transition-state theory on RPBE//r2SCAN+rVV10 run on Si(100)-(2×1):F with one F on each dimer atom, etch step F2(g) → F (on a further Si and a further Si) + F (on the site's own Si), with the surface's Si-Si parted (the first reaction of F2 near the Si-Ge back bond of (*Ge)2SiF2; once the site has reacted with 1 F2; Ge in place of three of the site's Si neighbours), 1.18 nm² cell (remark: r2SCAN+rVV10 missed its lab check on barriers; another bond may react more easily; the saddle may be that of another motion) finished: log10 of the reaction rate per free site (s⁻¹) from the gas at 1 Torr and 25 °C = -3.2, log10 of the reaction rate per free site (s⁻¹) from the gas at 1 Torr and 250 °C = -0.5, log10 of the reaction rate per free site (s⁻¹) from the gas at 1 Torr and 600 °C = 1.1
transition-state theory on rev-vdW-DF2//r2SCAN+rVV10 run on OH-terminated α-cristobalite SiO2(101), 4.9 single SiOH/nm², reaction O-Hf(MeCp)2(OMe)* + H2S → O-Hf(MeCp)2(SH)* + MeOH (co-reactant's ligand exchange; following O-H* + Hf(MeCp)2Me(OMe) → O-Hf(MeCp)2(OMe)* + CH4; the grafted Hf is bonded to one O of the surface), 1.63 nm² cell (remark: r2SCAN+rVV10 missed its lab check on barriers; a higher saddle may lie on the way) finished: log10 of the reaction rate per free site in s⁻¹ from the gas at 1 Torr and 100 °C = -6.6, log10 of the reaction rate per free site in s⁻¹ from the gas at 1 Torr and 200 °C = -4.7, log10 of the reaction rate per free site in s⁻¹ from the gas at 1 Torr and 300 °C = -3.5, log10 of the reaction rate per free site in s⁻¹ from the gas at 1 Torr and 400 °C = -2.6, log10 of the rate constant in s⁻¹ from the adsorbed state at 100 °C = -1.5, log10 of the rate constant in s⁻¹ from the adsorbed state at 200 °C = 1.4
transition-state theory on RPBE//r2SCAN+rVV10 run on clean Ge(001)-(2×1) surface with Si as the topmost atomic layer, reaction Ge2H6(g) → GeH3* + GeH3* (dissociative adsorption; the two halves go to facing atoms of two dimer rows) at whichever two nearby dimer atoms give the lowest path (bare Si and bare Si), 2.56 nm² cell (remark: r2SCAN+rVV10 missed its lab check on barriers; a state with two lone dangling bonds may have a lower, spin-polarized form) finished: log10 of the reaction rate per free site in s⁻¹ from the gas at 1 Torr and 300 °C = -6.0, log10 of the reaction rate per free site in s⁻¹ from the gas at 1 Torr and 400 °C = -4.8, log10 of the reaction rate per free site in s⁻¹ from the gas at 1 Torr and 500 °C = -4.0